Simulation summary

| crystal | case | theory | remark | result |
|---|---|---|---|---|
| acid dissociation [Bi(H2PO4)(H2O)7]²⁺ ⇌ [Bi(H2PO4)(OH)(H2O)4]⁺ + 2 H2O + H⁺ in water | ligand, in any protonation state: phosphate | PBE0-D3(BJ)/SMD//B3LYP-D4 with no outer waters and a literature proton hydration energy | the same calculation in ωB97M-V/SMD missed its lab check; the method's mean absolute error on like measurements is 4.1 log units | pKa at 25 °C -1.9 |
| acid dissociation equilibrium C7H6O2 ⇌ H⁺ + C7H5O2⁻ in aqueous solution | ligand, in any protonation state: benzoate | PBE0-D3(BJ)/SMD//B3LYP-D4 with 12 explicit outer waters | the method's mean absolute error on like measurements is 1.6 log units | pKa at 25 °C 3.0 |
| ionization of [Ti(C6H5O7)(OH)(H2O)2] in water to its conjugate base [Ti(C6H5O7)(OH)2(H2O)]⁻ and H⁺ | ligand, in any protonation state: citrate | ωB97M-V/SMD//B3LYP-D4 with no outer waters and a literature proton hydration energy | this method missed its lab check; the method's mean absolute error on like measurements is 4.1 log units | pKa at 25 °C -0.3; standard Gibbs energy of reaction at 25 °C -1.8 kJ/mol |
| reaction [Ru(C2H8N2)(H2O)4]³⁺ ⇌ [Ru(C2H8N2)(OH)(H2O)3]²⁺ + H⁺ in aqueous solution | ligand, in any protonation state: ethylenediamine | ωB97M-V/SMD//B3LYP-D4 with 12 explicit outer waters | this method missed its lab check; the method's mean absolute error on like measurements is 1.6 log units | pKa at 25 °C 0.8; standard Gibbs energy of reaction at 25 °C 4.6 kJ/mol |
| aqueous-phase reaction MoO2(C2H3O2)(OH)(H2O)2 → MoO3(C2H3O2)⁻ + 2 H2O + H⁺ | ligand, in any protonation state: acetate | DLPNO-CCSD(T)/CBS//B3LYP-D4 plus ωB97M-V/SMD solvation with no outer waters and a literature proton hydration energy | the same calculation in ωB97M-V/SMD missed its lab check; the method's mean absolute error on like measurements is 4.4 log units | pKa at 25 °C -1.1 |
| ionization of [MnO3(OH)] in water to its conjugate base [MnO4]⁻ and H⁺ | - | ωB97M-V/SMD//B3LYP-D4 with no outer waters and a literature proton hydration energy | this method missed its lab check; the method's mean absolute error on like measurements is 4.1 log units | pKa at 25 °C -7.9; standard Gibbs energy of reaction at 25 °C -45.4 kJ/mol |
| loss of H⁺ and H2O from [YCl2(H2O)6]⁺ to give [YCl2(OH)(H2O)4] in water | - | PBE0-D3(BJ)/SMD//B3LYP-D4 with 12 explicit outer waters | the same calculation in ωB97M-V/SMD missed its lab check; the method's mean absolute error on like measurements is 2.2 log units; a species may have a lower form | pKa at 25 °C 4.7 |
| dissociation step [Se(OH)3]⁺ = [SeO(OH)2] + H⁺ (aqueous) | - | r²SCAN-D4/SMD//B3LYP-D4 with no outer waters and a literature proton hydration energy | the same calculation in ωB97M-V/SMD missed its lab check; the method's mean absolute error on like measurements is 4.0 log units | pKa at 25 °C -8.4 |
| aqueous protolytic equilibrium [TiO(H2O)5]²⁺ ⇄ [Ti(OH)3(H2O)3]⁺ + H⁺ | - | ωB97M-V/SMD//B3LYP-D4 with no outer waters and a literature proton hydration energy | this method missed its lab check; the method's mean absolute error on like measurements is 4.1 log units | pKa at 25 °C -5.0; standard Gibbs energy of reaction at 25 °C -28.8 kJ/mol |
| ionization of [TiO(HPO4)(H2O)4] in water to its conjugate base [Ti(HPO4)(OH)3(H2O)2]⁻ and H⁺ | ligand, in any protonation state: phosphate | PBE0-D3(BJ)/SMD//B3LYP-D4 with no outer waters and a literature proton hydration energy | the same calculation in ωB97M-V/SMD missed its lab check; the method's mean absolute error on like measurements is 4.1 log units | pKa at 25 °C 0.7 |
| loss of H⁺ and 2 H2O from [VO2(H2O)4]⁺ in water to give [VO(OH)3] | - | r²SCAN-D4/SMD//B3LYP-D4 with no outer waters and a literature proton hydration energy | the same calculation in ωB97M-V/SMD missed its lab check; the method's mean absolute error on like measurements is 4.0 log units | pKa at 25 °C -10.1 |
| dissociation step [In(C3H2O4)(H2O)4]⁺ = [In(C3H2O4)(OH)(H2O)3] + H⁺ (aqueous) | ligand, in any protonation state: malonate | ωB97M-V/SMD//B3LYP-D4 with no outer waters and a literature proton hydration energy | this method missed its lab check; the method's mean absolute error on like measurements is 4.1 log units | pKa at 25 °C -0.1; standard Gibbs energy of reaction at 25 °C -0.8 kJ/mol |
| aqueous acid–base equilibrium [Ce(SO4)2(H2O)5] ⇌ [Ce(SO4)2(OH)(H2O)3]⁻ + H⁺ + H2O | ligand, in any protonation state: sulfate | PBE0-D3(BJ)/SMD//B3LYP-D4 with 12 explicit outer waters | the same calculation in ωB97M-V/SMD missed its lab check; the method's mean absolute error on like measurements is 2.2 log units | pKa at 25 °C 0.4 |
| ionization of [Hf(OH)4(H2O)2] in water to its conjugate base [Hf(OH)5(H2O)]⁻ and H⁺ | - | r²SCAN-D4/SMD//B3LYP-D4 with 12 explicit outer waters | the same calculation in ωB97M-V/SMD missed its lab check; the method's mean absolute error on like measurements is 2.6 log units | pKa at 25 °C 5.8 |
| aqueous protolytic equilibrium [Co(H2PO4)(H2O)5]²⁺ ⇄ [Co(HPO4)(H2O)5]⁺ + H⁺ | ligand, in any protonation state: phosphate | PBE0-D3(BJ)/SMD//B3LYP-D4 with no outer waters and a literature proton hydration energy | the same calculation in ωB97M-V/SMD missed its lab check; the method's mean absolute error on like measurements is 4.1 log units | pKa at 25 °C -1.3 |
| the aqueous equilibrium [AsO(OH)2]⁻ ⇌ [AsO2(OH)]²⁻ + H⁺ | - | ωB97M-V/C-PCM//B3LYP-D4 with no outer waters and a literature proton hydration energy | the same calculation in ωB97M-V/SMD missed its lab check | pKa at 25 °C 27.9 |